We ran PET-OMAD-S (machine-learned potential) on ScZrW4 (F-43m) and found that its E<sub>f</sub> is -0.07 eV atom⁻¹.
When PSeSn (#71) is calculated with r²SCAN, the E<sub>f</sub> is 0.02 eV atom⁻¹.
When GeSi<sub>11</sub> (#25) is calculated with PET-OMAD-S (machine-learned potential), the E<sub>f</sub> is 0.00 eV atom⁻¹.
We ran r²SCAN on CuPt<sub>2</sub>Y (#139) and found that its E<sub>f</sub> is -0.81 eV atom⁻¹.
We ran r²SCAN on Mg<sub>2</sub>O<sub>5</sub>Zn<sub>3</sub> (#139) and found that its E<sub>f</sub> is -2.15 eV atom⁻¹.
When AlCoFeV (#216) is calculated with RPA@PBEsol (remark: doubtful: it includes the strain energy of another functional's geometry), the E<sub>f</sub> is -0.33 eV atom⁻¹.
We ran PET-OMat-S (machine-learned potential) on AlIn<sub>3</sub>Zn<sub>2</sub>Zr<sub>2</sub> (#69) and found that its E<sub>f</sub> is -0.30 eV atom⁻¹.
When Al<sub>3</sub>Co<sub>5</sub>FeSi<sub>3</sub> (#44) is calculated with TM (remark: doubtful: it includes the strain energy of another functional's geometry), the E<sub>f</sub> is -0.65 eV atom⁻¹.
When Ag<sub>3</sub>I<sub>4</sub>Li (#121) is calculated with MS-B86bl (remark: doubtful: it includes the strain energy of another functional's geometry), the E<sub>f</sub> is -0.48 eV atom⁻¹.
When AgAuCs<sub>2</sub>S<sub>4</sub>Ti (#21) is calculated with PET-MAD-S 1.6 (machine-learned potential), the E<sub>f</sub> is -1.16 eV atom⁻¹.
We ran HSE on Ti3ZnCo2 (P4/mmm) and found that its E<sub>f</sub> is -0.06 eV atom⁻¹.
When Ag6Si (C2/m) is calculated with MACE-MPA-0 (machine-learned potential), the E<sub>f</sub> is 0.09 eV atom⁻¹.
When KCu3SSe (P3m1) is calculated with r²SCAN, the E<sub>f</sub> is -0.56 eV atom⁻¹.
When Al<sub>5</sub>As<sub>2</sub>P<sub>2</sub>Sb (#160) is calculated with r²SCAN, the E<sub>f</sub> is -0.56 eV atom⁻¹.
When Au<sub>2</sub>Br<sub>3</sub>ILi<sub>6</sub> (#5) is calculated with r²SCAN+D4 (remark: doubtful: it includes the strain energy of another functional's geometry), the E<sub>f</sub> is -1.21 eV atom⁻¹.
We ran HSE on Mg2CdZnS4 (I-42m) and found that its E<sub>f</sub> is -1.22 eV atom⁻¹.